Computed values

## Y4GaGe3 [Pmm2]
DFT (r2SCAN) results
shear modulus μ: 60.1 GPa
elastic modulus: 145 GPa
Poisson's coefficient ν: 0.21
ρ: 5.81 g/cm^3
bulk modulus B: 82.8 GPa
AU: 0.45

## C9H12LiNO3 [P-1]
r2SCAN+rVV10 results
shear modulus μ: 5.5 GPa
elastic modulus: 14.5 GPa
Poisson's coefficient ν: 0.31
ρ: 1.41 g/cm^3
bulk modulus B: 11.4 GPa
AU: 8.3

## Zr₄RhIr [I422, no. 97]
DFT (r2SCAN) results
shear modulus μ: 23.4 GPa
elastic modulus: 66.2 GPa
Poisson's coefficient ν: 0.42
ρ: 9.06 g/cm^3
bulk modulus B: 129 GPa
AU: 4.2

## KNa2BO3 [Pmmn]
DFT (r2SCAN) results
shear modulus μ: 19.7 GPa
elastic modulus: 52.7 GPa
Poisson's coefficient ν: 0.34
ρ: 2.58 g/cm^3
bulk modulus B: 53.7 GPa
AU: 3.0

## Mn2VTe4 [C2/m]
DFT (r2SCAN) results
shear modulus μ: 25.1 GPa
elastic modulus: 65.2 GPa
Poisson's coefficient ν: 0.30
ρ: 6.25 g/cm^3
bulk modulus B: 53.3 GPa
AU: 0.21

## Nb₂Se₉ [P1̄, no. 2]
r2SCAN+rVV10 results
shear modulus μ: 11.9 GPa
elastic modulus: 30.1 GPa
Poisson's coefficient ν: 0.27
ρ: 5.21 g/cm^3
bulk modulus B: 18.0 GPa
AU: 2.1

## Mn₃Ni₃AsP₂ [P6̄2m, no. 189]
DFT (r2SCAN) results
shear modulus μ: 64.7 GPa
elastic modulus: 167 GPa
Poisson's coefficient ν: 0.29
ρ: 7.00 g/cm^3
bulk modulus B: 130 GPa
AU: 0.07

## TiV3B4 [Pmm2]
DFT (r2SCAN) results
shear modulus μ: 233 GPa
elastic modulus: 540 GPa
Poisson's coefficient ν: 0.16
ρ: 5.42 g/cm^3
bulk modulus B: 266 GPa
AU: 0.11

## Ca₂RhZn₂ [Immm, no. 71]
DFT (r2SCAN) results
shear modulus μ: 18.7 GPa
elastic modulus: 50.3 GPa
Poisson's coefficient ν: 0.35
ρ: 4.87 g/cm^3
bulk modulus B: 52.1 GPa
AU: 4.9

## erbium manganite [P6₃cm, no. 185]
r2SCAN+U results
shear modulus μ: 80.2 GPa
elastic modulus: 209 GPa
Poisson's coefficient ν: 0.30
ρ: 7.39 g/cm^3
bulk modulus B: 171 GPa
AU: 0.40
experiment: density 7.282 g/cm³ (hexagonal, X-ray diffraction)

## GaZr₆N₄ [Cmcm, no. 63]
DFT (r2SCAN) results
shear modulus μ: 106 GPa
elastic modulus: 269 GPa
Poisson's coefficient ν: 0.27
ρ: 7.10 g/cm^3
bulk modulus B: 194 GPa
AU: 0.22

## Er₂Mg [I4/mmm, no. 139]
DFT (r2SCAN) results
shear modulus μ: 25.3 GPa
elastic modulus: 63.9 GPa
Poisson's coefficient ν: 0.26
ρ: 7.00 g/cm^3
bulk modulus B: 44.2 GPa
AU: 3.1

## UNiGa₅ [P4/mmm, no. 123]
DFT (r2SCAN) results
shear modulus μ: 65.6 GPa
elastic modulus: 162 GPa
Poisson's coefficient ν: 0.23
ρ: 8.86 g/cm^3
bulk modulus B: 102 GPa
AU: 0.03

## LiBa₃Ru₂O₉ [Cmcm, no. 63]
DFT (r2SCAN) results
shear modulus μ: 44.7 GPa
elastic modulus: 115 GPa
Poisson's coefficient ν: 0.29
ρ: 6.19 g/cm^3
bulk modulus B: 91.8 GPa
AU: 0.36

## Sc₄NiRh₂ [R3̄m, no. 166]
DFT (r2SCAN) results
shear modulus μ: 42.3 GPa
elastic modulus: 112 GPa
Poisson's coefficient ν: 0.33
ρ: 5.77 g/cm^3
bulk modulus B: 110 GPa
AU: 0.89

## MnPt4Cu3 [I4/mmm]
DFT (r2SCAN) results
shear modulus μ: 74.0 GPa
elastic modulus: 198 GPa
Poisson's coefficient ν: 0.34
ρ: 15.5 g/cm^3
bulk modulus B: 203 GPa
AU: 0.86